We ran hybrid DFT (HSE06) on a (100)-oriented MoGeSi surface (#129) (d_slab = 8.5 Å) and found that its calculated band gap is 0.0 eV. When a (100)-oriented ordered Hg0.75Zn0.25Se surface (#121) (d_slab = 15.0 Å) is calculated with N12-SX, the calculated band gap is 1.1 eV. When a (110)-oriented Ti2WAl surface (#225) (d_slab = 6.7 Å) is calculated with DFT (r2SCAN), the calculated band gap is 0.0 eV. When Li2AlGaSe4 (C2) is calculated with evGW0@r²SCAN, the calculated band gap is 4.4 eV. When a (001)-oriented SrPdIn surface (#62) (d_slab = 8.5 Å) is calculated with hybrid DFT (HSE06), the calculated band gap is 0.0 eV. We ran DFT-PBEsol on a (100)-oriented V4N3 surface (#139) (d_slab = 4.0 Å) and found that its calculated band gap is 0.0 eV. We ran hybrid DFT (HSE06) on the (100) surface of SrCa2Pd2 (P4/mbm) (3.9 Å film) and found that its calculated band gap is 0.0 eV. We ran optB86b-vdW on a (100) film of FePtNi (about 8 Å thick (on the ordered crystal's own axes), with Pd for the outermost Fe) and found that its calculated band gap is 0.0 eV.